Simulation summary

wurtzite-type GaN with scandium on 41.7% of the cation sites, filling adjoining basal planes sequentially, Ga₂₈Sc₂₀N₄₈ supercell, zero stress by r²SCAN (remark: the same calculation in HSE06 missed its lab check) → calculated band gap (counting any defect levels) 2.85 eV
polar orthorhombic HfO₂ with Te substituting for 3.12% of the cations, 0 GPa, Hf₃₁TeO₆₄ quasirandom supercell, single configuration by HSE06 on r²SCAN+rVV10 geometries (remark: not checked against measurements) → calculated band gap (counting any defect levels) 4.89 eV
lanthanum and gadolinium co-doped monoclinic ZrO₂ (P21/c) on 6.25% and 6.25% of cation sites respectively, with 3.12% of O sites vacant for charge compensation, 0 GPa, Zr₂₈La₂Gd₂O₆₂ quasirandom supercell, single configuration by HSE06 on r²SCAN+rVV10 geometries (remark: not checked against measurements; 4f levels left out) → calculated band gap (counting any defect levels) 5.32 eV
antipolar Pbca ZrO₂ co-doped with 3.12% Y and 3.12% Sc on the cation sublattice and charge-compensated by 1.56% vacancies on the O sublattice, 0 GPa, Zr₃₀YScO₆₃ quasirandom supercell, single configuration by r²SCAN (remark: not checked against measurements) → calculated band gap (counting any defect levels) 3.92 eV
wurtzite Ga0.75Sc0.25N with La on 4.17% of the cation sites, stress-free, one quasi-random Ga34Sc12La2N48 cell by HSE (remark: this method missed its lab check) → calculated band gap (counting any defect levels) 3.36 eV
perovskite CaTiO3, (111) film at 0% biaxial strain, space group Pnma by HSE06 on r²SCAN+rVV10 geometries (remark: not checked against measurements; its symmetry isn't settled) → calculated band gap 3.93 eV
polar orthorhombic (Pca21) HfO2 with Ba on 3.12% of the cation sites and compensating vacancies on 1.56% of the O sites, clamped to the polar phase's (001) plane at -1% biaxial strain, in its own lowest orientation, one quasi-random Hf31BaO63 cell by r²SCAN (remark: not checked against measurements) → calculated band gap (counting any defect levels) 4.56 eV
gadolinium-doped ZrO₂ in the polar Pca2_1 phase, Gd on 6.25% of cation sites with compensating V_O on 1.56% of O sites, (001) layer under equibiaxial strain of +1%, one Zr₃₀Gd₂O₆₃ special quasi-random cell, domain-wall-free switching through Pbcm with oxygen displaced across the cation layers by HSE06 on r²SCAN+rVV10 geometries (remark: 4f levels left out) → calculated band gap (at the transition state) 4.54 eV
NaCl-type Al₀.₇₅Sc₀.₂₅N with magnesium substituting for 2.08% of the cations and oxygen for 2.08% of the anions, 0 GPa, Al₃₅Sc₁₂MgN₄₇O quasirandom supercell, single configuration by r²SCAN (remark: the same calculation in HSE06 missed its lab check) → calculated band gap (counting any defect levels) 2.25 eV
polar orthorhombic ZrO₂ with Ge substituting for 9.38% of the cations, 0 GPa, Zr₂₉Ge₃O₆₄ quasirandom supercell, single configuration by HSE06 on r²SCAN+rVV10 geometries (remark: not checked against measurements; the polar phase is strongly distorted) → calculated band gap (counting any defect levels) 5.57 eV
wurtzite AlN with Dy on 33.3% of the cation sites, stress-free, one quasi-random Al32Dy16N48 cell by r²SCAN (remark: the same calculation in HSE06 missed its lab check; 4f levels left out) → calculated band gap (counting any defect levels) 3.17 eV
P21/c HfO₂ with 12.5% of the cations replaced by Te, 0 GPa, Hf₂₈Te₄O₆₄ quasirandom supercell, single configuration by r²SCAN (remark: not checked against measurements) → calculated band gap (counting any defect levels) 3.46 eV